{"formula": "polar orthorhombic (Pca21) HfO₂ with Al on 9.38% of the cation sites and V on 9.38% of the cation sites", "case": "mechanically free, single Hf₂₆Al₃V₃O₆₄ SQS, monodomain, long axis as 1, polarization as 3, sign of P taken from the fluorite reference", "xc": "LDA", "remark": "not checked against measurements", "elastic constant C44 [GPa]": 76, "elastic constant C55 [GPa]": 44, "elastic constant C66 [GPa]": 96}
{"formula": "Pr-doped polar orthorhombic Hf₀.₅Zr₀.₅O₂ (Pca2₁) with Pr on 6.25% of cation sites and charge-compensating vacancies on 1.56% of O sites", "case": "mechanically free, single Hf₁₅Zr₁₅Pr₂O₆₃ SQS, monodomain, long axis as 1, polarization as 3, sign of P taken from the fluorite reference", "xc": "HSE06", "remark": "not checked against measurements", "elastic constant C44 [GPa]": 88, "elastic constant C55 [GPa]": 73, "elastic constant C66 [GPa]": 110}